Simulation summary

ordered Mg₀.₅Zn₀.₅Se(11-20) slab (No. 156), slab thickness = 4.1 Å by PBE0@PBE -> ionization potential 7.32 eV
ordered Hf₀.₂₅Zr₀.₅Ti₀.₂₅O₂ (No. 82), neutral vacant Zr site (4-fold site), supercell size: 24 atoms, reference: pure elements by MACE-MPA-0+D3(BJ) (machine-learned potential) -> formation energy 14.58 eV